Computed values

Ca$_6$Au$_5$Cu (No. 12), neutral Cu on the Au site (site 3 of 3), 36-atom cell, from the pure elements by optB88-vdW (remark: doubtful: it includes the strain energy of another functional's geometry) -> E$_f$ 1.40 eV
Ba2Ag2AsSb (P-6m2) by HISS -> theoretical E$_g$ 0.66 eV
LaCo$_2$Zn$_5$ (No. 71), neutral Zn interstitial, 32-atom cell, from the pure elements by PET-MAD-S 1.6 (machine-learned potential) -> E$_f$ 0.86 eV
SnGe (P3m1), neutral Sn interstitial, 36-atom cell by DFT (PBEsol) -> largest atomic shift in the host crystal 2.393 Å
Ta$_{10}$Ge$_7$ (No. 162), In substitutional on Ge (6-fold site), 1 in 14 by DFT (PBEsol) -> density of electronic states g(E) within roughly 0.4 eV on either side of the Fermi level 0.493 states/eV per atom
CaNiSi$_2$ (No. 63) by SevenNet-l3i5 (machine-learned potential) -> V/N 17.0 A^3/atom
Ru$_2$Rh$_3$CoAl$_6$ (No. 139), neutral Ru on the Al site (next to 4 Rh and 4 Ru), 24-atom cell, from the pure elements by hybrid DFT (HSE06) (remark: doubtful: it includes the strain energy of another functional's geometry) -> E$_f$ 2.48 eV
ordered PdSe$_{0.5}$Te$_{0.75}$S$_{0.75}$ (No. 1) by MS-PBEl (remark: doubtful: it includes the strain energy of another functional's geometry) -> E$_{mix}$ (ref. Pd$_2$SeS$_3$ and Pd$_2$SeTe$_3$, both P21) 71.13 meV/atom
Tl$_3$AsSe$_3$ (11-20) surface (No. 160), 4.9 Å film by HSE06@PBE -> theoretical E$_g$^dir 2.402 eV; vs expt.: bulk Tl3AsSe3 (R3m): band gap 1.3 eV
TaPtSe$_5$ (No. 63), 2D form, 1 layer by r2SCAN+D3(BJ) (remark: doubtful) -> density of electronic states g(E) within roughly 0.2 eV on either side of the Fermi level 0.223 states/eV per atom
ordered Zr$_{0.5}$Ti$_{0.5}$TaGe (No. 63) by PET-OMat-S (machine-learned potential) -> heat of formation -0.54 eV atom⁻¹
ordered Cs$_{0.25}$K$_{0.75}$AcCl$_4$ (No. 166) by hybrid DFT (HSE06) -> E$_{mix}$ (ref. KAcCl$_4$ and CsAcCl$_4$, both Fd-3m) -0.216 meV/atom
MgZr$_3$ (No. 59) by DFT (PBEsol) -> V/N 21.7 A^3/atom
TaCo2Cu (Fm-3m) by DFT (PBEsol) -> cell parameter a 5.772 Å
Na4AuCoO5 (Cmcm), neutral O vacancy (3-fold site), 44-atom cell by DFT (PBEsol) -> total spin moment per cell 12 μ_B, max. atomic spin moment m$_s$ 2.621 μ_B
CaZnAs (C2/m), (010) surface, 10.5 Å film by TM (remark: doubtful: it includes the strain energy of another functional's geometry) -> E$_{surf}$ 0.81 J/m²
LaYGa$_2$ (No. 123), neutral Y on the Ga site, 32-atom cell, from the pure elements by SOGGA11 (remark: doubtful: it includes the strain energy of another functional's geometry) -> E$_f$ 1.90 eV
MnFe$_2$Ni (No. 139), neutral vacant Ni site, 36-atom cell by DFT (PBEsol) (remark: doubtful) -> average outward movement of the atoms coordinating the defect site -0.080 Å, largest atomic shift in the host crystal 0.223 Å
Si$_2$C (No. 141) by GFN1-xTB (tight binding) -> density of electronic states g(E) within roughly 0.4 eV on either side of the Fermi level 0.184 states/eV per atom
Ti4N (Pm-3m) by PBEsol+DMFT -> theoretical E$_g$ 0.00 eV
LiAuH$_2$ (No. 166) by DFT (r2SCAN) -> V/N 10.7 A^3/atom
Sr$_3$AlGaAs$_4$ (No. 5) by hybrid DFT (HSE06) -> average distance between Ga and its 4 nearest neighbours 2.513 Å, average distance between Al and its 4 nearest neighbours 2.491 Å
InGaNAs (11-20) surface (No. 156), 7.5 Å film by DFT (r2SCAN) -> E$_{surf}$ 0.57 J/m²
PdNi$_3$Ga$_3$Al (No. 146) by hybrid DFT (HSE06) -> density of electronic states g(E) within roughly 0.4 eV on either side of the Fermi level 0.261 states/eV per atom